With r2SCAN+U, we obtain for TlMoF4 (P4/mmm) a volumetric mass density of 5.61 g/cm^3.
With PBE, we obtain for MnFe$_3$Co$_4$ (Im$\bar{3}$m, cubic) a volumetric mass density of 8.20 g/cm^3, a formation energy ΔE$_{cp}$ relative to the most competing phases of -10 meV/atom, a cohesive energy per atom of 4.90 eV/atom and a DOS(E$_F$) of 0.39 per eV per atom.
With r2SCAN+rVV10, we obtain for ordered RbAcSe$_{0.5}$S$_{1.5}$ (R3m, rhombohedral) a volumetric mass density of 4.99 g/cm^3, a formation energy ΔE$_{cp}$ relative to the most competing phases of 3 meV/atom and a cohesive energy per atom of 4.82 eV/atom.
Calculations on CdTi2Se4 (Fd-3m) with r2SCAN yield a volumetric mass density of 5.23 g/cm^3, a formation energy ΔE$_{cp}$ relative to the most competing phases of 49 meV/atom, a cohesive energy per atom of 4.08 eV/atom and a DOS(E$_F$) of 0.53 per eV per atom.
With r2SCAN, we obtain for LiRaSF (P4/nmm, tetragonal) a volumetric mass density of 5.55 g/cm^3, a formation energy ΔE$_{cp}$ relative to the most competing phases of 37 meV/atom and a cohesive energy per atom of 4.40 eV/atom.
With r2SCAN, we obtain for Ag4SiSe4 (P-43m) a volumetric mass density of 6.12 g/cm^3, a cohesive energy per atom of 3.08 eV/atom and a DOS(E$_F$) of 0.167 per eV per atom.
With r2SCAN, we obtain for CsScHfO4 (P21/m) a volumetric mass density of 5.57 g/cm^3, a formation energy ΔE$_{cp}$ relative to the most competing phases of -4 meV/atom and a cohesive energy per atom of 6.56 eV/atom.
With r2SCAN, we obtain for NbNiIr (Pmmn, orthorhombic) a volumetric mass density of 13.38 g/cm^3, a cohesive energy per atom of 6.40 eV/atom and a DOS(E$_F$) of 0.757 per eV per atom.
With r2SCAN, we obtain for ZrGeSb (P4/nmm) a volumetric mass density of 7.46 g/cm^3, a cohesive energy per atom of 4.69 eV/atom and a DOS(E$_F$) of 0.318 per eV per atom.
Calculations on CuCr$_2$O$_7$ (P2$_1$, monoclinic) with r2SCAN+U yield a volumetric mass density of 3.45 g/cm^3 and a formation energy ΔE$_{cp}$ relative to the most competing phases of 29 meV/atom.
Calculations on ScCo$_2$Al (Fm$\bar{3}$m, cubic) with r2SCAN yield a volumetric mass density of 6.00 g/cm^3, a formation energy ΔE$_{cp}$ relative to the most competing phases of 4 meV/atom, a cohesive energy per atom of 4.69 eV/atom and a DOS(E$_F$) of 0.30 per eV per atom.
With r2SCAN, we obtain for BaSrLuTaO6 (I-4) a volumetric mass density of 7.88 g/cm^3 and a cohesive energy per atom of 6.79 eV/atom.
Experimentally, Mo3Al (Pm-3n) has a density of 8.2 g/cm³. Calculations on Cr3Si-type Mo$_3$Al with PBE yield a volumetric mass density of 8.54 g/cm^3, a formation energy ΔE$_{cp}$ relative to the most competing phases of -122 meV/atom, a cohesive energy per atom of 5.83 eV/atom and a DOS(E$_F$) of 0.46 per eV per atom.
With r2SCAN+U, we obtain for VWCl$_5$ (Cm, monoclinic) a volumetric mass density of 4.00 g/cm^3 and a formation energy ΔE$_{cp}$ relative to the most competing phases of 85 meV/atom.
Calculations on HfTa$_2$O$_4$N$_2$ (C2/c, monoclinic) with PBE yield a volumetric mass density of 9.97 g/cm^3, a formation energy ΔE$_{cp}$ relative to the most competing phases of 50 meV/atom and a cohesive energy per atom of 7.46 eV/atom.
With r2SCAN+rVV10, we obtain for Tl$_3$TaS$_4$ (I$\bar{4}$3m, cubic) a volumetric mass density of 6.84 g/cm^3, a formation energy ΔE$_{cp}$ relative to the most competing phases of -34 meV/atom and a cohesive energy per atom of 4.25 eV/atom.
With r2SCAN, we obtain for Ni$_3$Be$_4$ (P4$_2$/mnm, tetragonal) a volumetric mass density of 5.44 g/cm^3, a formation energy ΔE$_{cp}$ relative to the most competing phases of 337 meV/atom, a cohesive energy per atom of 4.24 eV/atom and a DOS(E$_F$) of 0.37 per eV per atom.
Experiment gives NaO2 (Pnnm) a density of 2.25 g/cm³ (marcasite type (III), below -77 C). Calculations on marcasite NaO$_2$ with r2SCAN yield a volumetric mass density of 2.31 g/cm^3, a formation energy ΔE$_{cp}$ relative to the most competing phases of -45 meV/atom and a cohesive energy per atom of 3.11 eV/atom.
Calculations on K$_2$LaIrO$_6$ (Fm$\bar{3}$m, cubic) with r2SCAN yield a volumetric mass density of 5.44 g/cm^3, a formation energy ΔE$_{cp}$ relative to the most competing phases of 22 meV/atom, a cohesive energy per atom of 4.81 eV/atom and a DOS(E$_F$) of 0.47 per eV per atom.
Calculations on Ti$_3$Co$_5$Al$_3$ (P3m1, trigonal) with PBE yield a volumetric mass density of 5.98 g/cm^3 and a cohesive energy per atom of 5.24 eV/atom.
With PBE, we obtain for Nb$_2$RuPdSn$_2$ (I$\bar{4}$2d, tetragonal) a volumetric mass density of 8.66 g/cm^3 and a cohesive energy per atom of 5.43 eV/atom.
Calculations on SrSc$_2$ThO$_6$ (P4/mmm, tetragonal) with r2SCAN yield a volumetric mass density of 6.37 g/cm^3 and a cohesive energy per atom of 6.90 eV/atom.
With r2SCAN, we obtain for NaV$_3$Se$_4$ (C2/m, monoclinic) a volumetric mass density of 5.29 g/cm^3, a formation energy ΔE$_{cp}$ relative to the most competing phases of 38 meV/atom, a cohesive energy per atom of 4.22 eV/atom and a DOS(E$_F$) of 0.19 per eV per atom.
Calculations on 1T-LiVS$_2$ with r2SCAN yield a volumetric mass density of 3.21 g/cm^3, a formation energy ΔE$_{cp}$ relative to the most competing phases of -24 meV/atom, a cohesive energy per atom of 4.41 eV/atom and a DOS(E$_F$) of 0.11 per eV per atom.
With r2SCAN+rVV10, we obtain for Ge$_3$O$_4$F$_4$ (P2$_1$/c, monoclinic) a volumetric mass density of 5.31 g/cm^3, a formation energy ΔE$_{cp}$ relative to the most competing phases of 10 meV/atom and a cohesive energy per atom of 4.67 eV/atom.
With r2SCAN+rVV10, we obtain for Hg4AsSeI (R3m) a volumetric mass density of 7.74 g/cm^3, a formation energy ΔE$_{cp}$ relative to the most competing phases of 74 meV/atom and a cohesive energy per atom of 1.55 eV/atom.
With r2SCAN, we obtain for Li$_4$Ni$_2$CoAlO$_8$ (P$\bar{1}$, triclinic) a volumetric mass density of 4.56 g/cm^3 and a cohesive energy per atom of 4.80 eV/atom.
Calculations on MnNi$_3$Be$_4$ (P4/mmm, tetragonal) with r2SCAN+rVV10 yield a volumetric mass density of 6.13 g/cm^3, a formation energy ΔE$_{cp}$ relative to the most competing phases of 38 meV/atom, a cohesive energy per atom of 4.57 eV/atom and a DOS(E$_F$) of 0.31 per eV per atom.
Calculations on ThP$_2$ (Pnma, orthorhombic) with r2SCAN+rVV10 yield a volumetric mass density of 7.46 g/cm^3, a formation energy ΔE$_{cp}$ relative to the most competing phases of 24 meV/atom, a cohesive energy per atom of 5.76 eV/atom and a DOS(E$_F$) of 0.12 per eV per atom.
Calculations on Lu2TiO5 (P21/m) with PBE yield a volumetric mass density of 7.58 g/cm^3, a formation energy ΔE$_{cp}$ relative to the most competing phases of 9 meV/atom and a cohesive energy per atom of 7.03 eV/atom.
Measurements on Ni(CN)2 (tetragonal) find a density of 2.393 g/cm³. Calculations on Ni(CN)$_2$ (Fmm2, orthorhombic) with r2SCAN yield a volumetric mass density of 2.26 g/cm^3, a formation energy ΔE$_{cp}$ relative to the most competing phases of 299 meV/atom and a cohesive energy per atom of 5.60 eV/atom.
With PBE, we obtain for CaNi$_3$ (R$\bar{3}$m, rhombohedral) a volumetric mass density of 6.13 g/cm^3, a formation energy ΔE$_{cp}$ relative to the most competing phases of -7 meV/atom, a cohesive energy per atom of 4.21 eV/atom and a DOS(E$_F$) of 0.78 per eV per atom.